First-principles data

[r2SCAN meta-GGA] ScHfCu intermetallic (I4mm, No. 107), neutral hafnium on the scandium site (Hf_Sc), 27-atom host supercell: D(E) averaged from about 0.4 eV below to about 0.4 eV above EF = 1.081 states/eV per atom